DFT results

Within HSE06, the (10-10) surface of Ti3Pd3Ge2Si [P-62m] (5.7 Å film) (remark: doubtful: it includes the strain energy of another functional's geometry) is found to have a surface energy of 2.1 J/m².
The (112̄0) facet of KS₂Sm [R3̄m] (6.2 Å thick film) was studied in PBEsol, where its surface energy equals 0.7 J/m².
The (11-20) surface of PbSnTe2 [R3m] (6.6 Å film) was studied in MS2 (remark: doubtful: it includes the strain energy of another functional's geometry), where its surface energy equals 0.3 J/m².
The (100) facet of MgRhZr [P4/nmm] (9.7 Å thick film) was studied in r²SCAN+D3(BJ)-ATM, where its surface energy equals 2.1 J/m².
The (010) facet of PSbSnZn [Cc] (12.7 Å thick film) was studied in vdW-DF-C09 (remark: doubtful: it includes the strain energy of another functional's geometry), where its surface energy equals 0.7 J/m².
The (110) facet of La₂O₇Si₂ [C2/m] (11.4 Å thick film) was studied in r²SCAN+D4, where its surface energy equals 0.9 J/m².
Within HSE06, the (112̄0) facet of Ba₂CdO₂S₂Zn [P3m1] (6.1 Å thick film) is found to have a surface energy of 0.5 J/m².
The (010) facet of C₂CoLa [Cc] (13.5 Å thick film) was studied in r2SCAN, where its surface energy equals 1.3 J/m².
The (101̄0) facet of Co₅Mo [P6̄2m] (15.1 Å thick film) was studied in r2SCAN (remark: doubtful), where its surface energy equals 2.6 J/m².
The (101̄0) facet of HgO₂Sr [R3̄m] (11.0 Å thick film) was studied in PBEsol, where its surface energy equals 1.0 J/m².
Within r²SCAN-L, the (110) facet of Mg₅Zn [P4/mmm] (11.2 Å thick film) (remark: doubtful: it includes the strain energy of another functional's geometry) is found to have a surface energy of 0.8 J/m².
Within TM, the (001) surface of RbO4I [I41/a] (12.9 Å film) (remark: doubtful: it includes the strain energy of another functional's geometry) is found to have a surface energy of 0.2 J/m².
Within HSE06, the (010) facet of Pb₂SeSn₂Te₃ [C2/m] (4.4 Å thick film) (remark: doubtful: it includes the strain energy of another functional's geometry) is found to have a surface energy of 0.1 J/m².
The (112̄0) facet of Na₂O₆TeZr [R3̄] (5.5 Å thick film) was studied in PBEsol, where its surface energy equals 1.1 J/m².
Within r2SCAN, the (10-10) surface of Co3AuSn2 [P-3m1] (11.2 Å film) is found to have a surface energy of 1.0 J/m².
The (112̄0) facet of CCr₂Ga [R3̄m] (7.1 Å thick film) was studied in HSE06 (remark: doubtful: it includes the strain energy of another functional's geometry), where its surface energy equals 1.7 J/m².
The (112̄0) facet of LuPPt [P6̄m2] (6.1 Å thick film) was studied in HSE12s+SOC (remark: doubtful: it includes the strain energy of another functional's geometry), where its surface energy equals 1.6 J/m².
The (112̄0) facet of Hf₂N₃Y [P3̄m1] (4.9 Å thick film) was studied in PBEsol, where its surface energy equals 2.9 J/m².
Within r2SCAN, the (001) facet of SbSc₂Se [Pmmn] (6.9 Å thick film) is found to have a surface energy of 1.0 J/m².
The (101̄0) facet of AgCa₂Mg₃ [P6₃/mmc] (15.8 Å thick film) was studied in HISS (remark: doubtful: it includes the strain energy of another functional's geometry), where its surface energy equals 0.7 J/m².
Within HSE06, the (001) facet of Ag₂CaMg₄ [P4₂/mnm] (6.8 Å thick film) (remark: doubtful: it includes the strain energy of another functional's geometry) is found to have a surface energy of 0.8 J/m².
The (010) facet of NaO [Immm] (12.1 Å thick film) was studied in r2SCAN, where its surface energy equals 0.6 J/m².
The (010) facet of B₂CY [Pbam] (13.6 Å thick film) was studied in PBEsol, where its surface energy equals 3.0 J/m².
Within PBEsol, the (100) facet of NpRu₂Si₂ [I4/mmm] (8.2 Å thick film) is found to have a surface energy of 2.3 J/m².
The (112̄0) facet of KLiSbTl [R3m] (7.1 Å thick film) was studied in PBEsol, where its surface energy equals 0.4 J/m².
Within LDA (VWN), the (101) facet of Pd₄Te [P4̄2₁c] (7.9 Å thick film) (remark: doubtful: it includes the strain energy of another functional's geometry) is found to have a surface energy of 1.3 J/m².
Within r2SCAN, the (010) facet of GaIn₄Te₅ [Immm] (9.2 Å thick film) is found to have a surface energy of 0.2 J/m².
The (101̄0) facet of BaGe₂Ni [R3̄m] (11.7 Å thick film) was studied in MACE-MPA-0 (machine-learned potential), where its surface energy equals 0.7 J/m².
The (0001) facet of C40 Si₂Ti [P6₂22] (6.5 Å thick film) was studied in HSE03 (remark: doubtful: it includes the strain energy of another functional's geometry), where its surface energy equals 2.1 J/m².
The (001) surface of CaGeO3 perovskite [Pnma] (5.3 Å film) was studied in MACE-MPA-0 (machine-learned potential) (remark: doubtful), where its surface energy equals 0.8 J/m².
Within r2SCAN, the (110) facet of BaCaSr₄ [P4/mmm] (6.7 Å thick film) (remark: doubtful: the cells may differ in a second way, such as a distortion that only some of them made, so their differences needn't come from the stated change) is found to have a surface energy of 0.4 J/m².
Within HSE06, the (112̄0) facet of Al₃Rh [P6₃/mmc] (10.6 Å thick film) (remark: doubtful: it includes the strain energy of another functional's geometry) is found to have a surface energy of 1.3 J/m².